Computed values

With r2SCAN molecular dynamics, we obtain for the recoil ejection of Si from the surface of Si(100)-(2×1):Cl with one Cl per dimer Si atom (kick along the outward normal to Si, 4 Si-Si bonds to the surface, 3.15 Å below the highest atom, 1.18 nm² cell at 0 K, one trajectory at 13.44 eV recoil) a force pulling the Si back (at 59.55 fs) of 1.22 eV/Å, a force pulling the Si back (at 75.25 fs) of 0.56 eV/Å, a force pulling the Si back (at 93.17 fs) of 0.92 eV/Å, a force pulling the Si back (at 114.98 fs) of 0.43 eV/Å, a force pulling the Si back (at 142.18 fs) of 0.21 eV/Å and a force pulling the Si back (at 170.3 fs) of 0.28 eV/Å.